Simulation summary

When the aqueous-phase reaction SiH(GeH3)2-OH + OH⁻ breaking the Si-O bond (cluster model of SiGe) (3 further explicit waters, etchant at 1 mol/L, associative path) is calculated with ωB97M-V/C-PCM//B3LYP-D4 (remark: this method missed its lab check; the change with temperature is unreliable), the log10 of the pseudo-first-order Eyring rate constant per bond in s⁻¹ at 80 °C and 1 mol/L etchant is 4.9. We ran r2SCAN-D4/SMD//B3LYP-D4 on OH⁻ attack on the Si-O bond of Si(OH)2F-OH in water (3 further explicit waters, etchant at 1 mol/L, associative path) (remark: this method missed its lab check; the change with temperature is unreliable) and found that its log10 of the pseudo-first-order Eyring rate constant per bond in s⁻¹ at 80 °C and 1 mol/L etchant is 5.7.